Simulation summary

Within r2SCAN+U, MnFe3O5 in Cmcm is found to have a formation energy of a surface O vacancy of 2.74 eV.
Within r2SCAN+U, orthorhombic VCrO4 (element: O, face: (0 1 0)) is found to have a formation energy of a surface O vacancy of 3.10 eV.
Within r2SCAN+U, V4Si4O13 in P-1, #2 is found to have a formation energy of a surface O vacancy of 5.11 eV.
Within r2SCAN+U, VTaO5 in Pnma, #62 (element: O) is found to have a formation energy of a surface O vacancy of 3.34 eV.
Within r2SCAN, HfMgO3 in R3c, #161 is found to have a formation energy of a surface O vacancy of 6.20 eV.
Within r2SCAN+U, WLuO4 in P2/c, #13 is found to have a formation energy of a surface O vacancy of 5.10 eV.
In3VO6 in R-3 was studied in r2SCAN+U, where its formation energy of a surface O vacancy equals 3.13 eV.
sillenite-type Bi12GeO20 was studied in r2SCAN, where its formation energy of a surface O vacancy equals 2.98 eV.
alpha-Ta2SrO6 was studied in r2SCAN, where its formation energy of a surface O vacancy equals 6.77 eV.
Within r2SCAN, VBO4 in I-4 is found to have a formation energy of a surface O vacancy of 3.69 eV.
TiNi4GeO8 in Cm, #8 (element: O) was studied in r2SCAN+U, where its formation energy of a surface O vacancy equals 3.26 eV.
Ca6PbO8 in Fm-3m was studied in r2SCAN, where its formation energy of a surface O vacancy equals 2.38 eV.
Within r2SCAN+U, IrV3O9 in C2/c is found to have a formation energy of a surface O vacancy of 1.83 eV.
W4HfO12 in I4/mmm, #139 was studied in r2SCAN+U, where its formation energy of a surface O vacancy equals 3.77 eV.
Within r2SCAN, BaUO4 in Pbcm is found to have a formation energy of a surface O vacancy of 3.22 eV.
Rh2O3(II)-type Fe2O3 in Pbcn was studied in r2SCAN+U, where its formation energy of a surface O vacancy equals 2.83 eV.
Within r2SCAN+U, Mo6Zn7O24 in P-1, #2 is found to have a formation energy of a surface O vacancy of 3.64 eV.